First-principles data

Q: What does transition-state theory on rev-vdW-DF2//r2SCAN+rVV10 give for the reaction Ru(tmm)(CO)3 → C7H5O3Ru* + H* (by C-H scission; Ru(tmm)(CO)3 = tricarbonyl(trimethylenemethane)ruthenium) at a full inhibitor layer of butylphosphonic acid (bound by BuPO3H2 → PC4H10O3* + ½ H2; 5.7 per nm²), less one molecule per cell, on clean (0001) facet of Ru (1.57 nm² cell, gas at 10 Pa) (remark: not checked against measurements; the reference layer relaxed to a lower form; the top may be a constrained point on the way into the layer; with estimated vibrations)?
A: The log10 of the rate constant of the reaction from the adsorbed state in s⁻¹ (250 °C) is -8.0, the log10 of the reverse rate constant in s⁻¹ (250 °C) is 6.1 and the log10 of the reaction probability per collision (250 °C) is -23.2.

Task: estimate the transition-state theory on HSE06-D3(BJ)//r2SCAN+rVV10 result for the reaction [C6H6N]* + HfCl4 → Cl* + [C6H6N]HfCl3 at a full inhibitor layer of aniline (bound by aniline + OH* → C6H6N* + H2O; 4.6 per nm²) on hydroxylated monoclinic HfO$_2$(-111) surface with 2.3 terminal and 2.3 bridging OH groups per nm² (1.31 nm² cell, gas at 10 Pa) (remark: not checked against measurements; with estimated vibrations).
Answer: log10 of the rate constant of desorption of the gaseous product in s⁻¹ (250 °C) 12.6

Q: What does r2SCAN+rVV10 give for the reaction O-H* + Mn(EtCp)2 → O-Mn(EtCp)* + EtCpH (Mn(EtCp)2 = bis(ethylcyclopentadienyl)manganese) on methylated amorphous SiO$_2$ with 2.8 Si-CH$_3$/nm² and 1.4 OH/nm² (model of SiOCH) (1.45 nm² cell) (remark: this method missed its lab check on barriers; includes a change of spin, on which the methods differ by about 1 eV; one patch of a glass that a learned potential made; the slab may have a lower form)?
A: The activation barrier (from the adsorbed state) is 0.57 eV.

Q: What does r2SCAN+rVV10 give for the reaction Mo(CO)6 → Mo(CO)5* + CO* at a full inhibitor layer of methanethiol (bound by MeSH → CH3S* + ½ H2; 6.2 per nm²), less one molecule per cell, on clean TiN(100) (1.78 nm² cell)?
A: The Bader charge of the reacting Ti atom at the transition state is 1.89 e, the Bader charge of the reacting Mo atom at the transition state is 1.41 e and the Bader charge of the reacting C atom at the transition state is 0.82 e.

Q: What does optB88-vdW//r2SCAN+rVV10 give for the reaction Hf(NMe2)4 → C8H23HfN4* + H* (by C-H scission; Hf(NMe2)4 = tetrakis(dimethylamido)hafnium) at a full inhibitor layer of pentanenitrile (bound by BuCN → C5H8N* + ½ H2; 2.7 per nm²), less one molecule per cell, on clean (110) facet of W (1.48 nm² cell) (remark: not checked against measurements; an unconfirmed saddle)?
A: The transition-state energy (relative to the separated reactants) is -0.53 eV and the shift of the transition-state energy by the inhibitor (inhibited less uninhibited surface, each at its best site) is 2.40 eV.

Q: What does rev-vdW-DF2//r2SCAN+rVV10 give for the reaction Ru(chd)(CO)3 → Ru(chd)(CO)2* + CO* (Ru(chd)(CO)3 = tricarbonyl(1,3-cyclohexadiene)ruthenium) at a full inhibitor layer of 3-hexyne (bound by hexyne → C6H9* + ½ H2; 2.7 per nm²) on bare Cu(111) (1.48 nm² cell) (remark: not checked against measurements)?
A: The transition-state energy (relative to the separated reactants) is 1.19 eV, the activation barrier (from the adsorbed state) is 1.58 eV, the shift of the transition-state energy by the inhibitor (inhibited less uninhibited surface, each at its best site) is 1.62 eV and the reaction energy (from the separated reactants to the adsorbed products) is 0.36 eV.